Simulation summary

crystal & symmetry & method & result \\
\hline
KNaLaNbO$_5$ & P4/nmm, no. 129 & HSE & computed bandgap energy 5.07 eV \\
CaPt$_2$In$_2$ & P2$_1$/m, no. 11 & r²SCAN & Ca 3d projected DOS at the Fermi level (states/eV per Ca atom) 0.27; Pt 5d projected DOS at the Fermi level (states/eV per Pt atom) 0.22; In 5s projected DOS at the Fermi level (states/eV per In atom) 0.077; In 5p projected DOS at the Fermi level (states/eV per In atom) 0.44 \\
Pb(PF$_6$)F & P$\bar{1}$, no. 2 & r2SCAN+rVV10 & lead 6s occupation number per atom 1.9; VBM-referenced center of mass of the occupied Pb 6s partial DOS -3.69 eV; lead 6p occupation number per atom 0.6; VBM-referenced center of mass of the occupied Pb 6p partial DOS -2.99 eV; phosphorus 3p occupation number per atom 0.8; VBM-referenced center of mass of the occupied P 3p partial DOS -6.46 eV \\
GaSb$_4$F$_{13}$ & I$\bar{4}$, no. 82 & r²SCAN & in-plane (ab) electron effective mass 1.5 m₀; electron effective mass m$_e$* along the c direction 2.3 m₀ \\